Simulation summary

crystal  space group  system  functional  remark  result
3C-SiC  F-43m  Bi on C's site  hybrid DFT (HSE06)  spin-orbit coupling matters here, and is left out; a charge may not be stable; this method missed its lab check  transition level above valence band (+2/+1) 0.06 eV; transition level below conduction band (+2/+1) 2.16 eV
O interstitial in an amorphous In-Ga mixed oxide (In:Ga = 3:1 by moles of metal)  -  averaged across sites  hybrid DFT (HSE06)  a learned potential made the glass; not checked against measurements, and a related check on crystals missed  transition level above valence band (0/-2) 1.67 eV
paratellurite (TeO2)  -  Te-site Zn (Zn_Te)  DD-RSH-CAM  the host's gap may be too wide  transition level above valence band (0/-2) 1.54 eV; transition level below conduction band (0/-2) 3.39 eV
Sn_B–V_N complex in free-standing monolayer h-BN  -  -  r2SCAN+rVV10 with spin–orbit coupling  such values missed their lab check  transition level above valence band (+1/0) -0.07 eV; transition level relative to the vacuum level (+1/0) -6.11 eV; transition level above valence band (0/-1) 4.05 eV; transition level relative to the vacuum level (0/-1) -1.99 eV
Si_Mo defect in a free-standing 2H-MoS2 monolayer  -  -  dielectric-dependent range-separated hybrid r2SCAN  such values missed their lab check  transition level above valence band (-1/-2) 2.34 eV; transition level below conduction band (-1/-2) 0.41 eV; transition level relative to the vacuum level (-1/-2) -4.32 eV
ZnTe  F-43m  Zn-site Sb (Sb_Zn)  G0W0 from r2SCAN + r2SCAN+rVV10 relaxation energies  spin-orbit coupling matters here, and is left out; not converged with the cell's size; not checked against measurements  transition level above valence band (+1/0) 1.51 eV; transition level above valence band (0/-1) 1.82 eV
alpha-AlF3  R-3c  F-site O (O_F)  hybrid DFT (HSE06)  the host's gap may be too narrow; not checked against measurements  transition level above valence band (+1/0) 1.84 eV; transition level below conduction band (+1/0) 8.70 eV; transition level above valence band (0/-1) 5.19 eV; transition level below conduction band (0/-1) 5.34 eV
monoclinic HfO2  -  Hf-site Ba (Ba_Hf)  hybrid DFT (HSE06)  a charge may not be stable; the host's gap may be too narrow  transition level above valence band (0/-1) 1.21 eV; transition level below conduction band (0/-1) 4.47 eV
zircon-type HfSiO4  -  vacancy–vacancy defect pair (V_O–V_Si), minimum-energy configuration at every charge state  DFT (r2SCAN)  not checked against measurements  transition level above valence band (-2/-3) 5.20 eV; pressure coefficient of the transition level's height above the valence band (-2/-3) 15 meV/GPa; pressure coefficient of the transition level's depth below the conduction band (-2/-3) 10 meV/GPa
adatom of H on the S face on free-standing monolayer WSSe (Janus 2H)  -  -  rev-vdW-DF2  the same atoms are lower as another defect; such values missed their lab check  transition level above valence band (+1/0) 1.03 eV; transition level below conduction band (+1/0) 0.71 eV; transition level relative to the vacuum level (+1/0) -4.61 eV; transition level above valence band (0/-1) 1.61 eV; transition level below conduction band (0/-1) 0.13 eV; transition level relative to the vacuum level (0/-1) -4.03 eV
LiNbO3-type LiTaO3  -  interstitial C atom (C_i)  DD-RSH-CAM  a lower state may be missing; a charge may not be stable; this method missed its lab check  transition level above valence band (0/-1) 5.13 eV; transition level below conduction band (0/-1) 1.49 eV; transition level above valence band (-1/-2) 5.22 eV; transition level below conduction band (-1/-2) 1.41 eV
an extra Ni atom in amorphous CaMgSi2O6  -  mean over cells' lowest sites  HSE06 on r2SCAN geometries  not checked against measurements; a learned potential made the glass; an electronic state is unsure; inside a band  transition level above valence band (+3/+2) -0.52 eV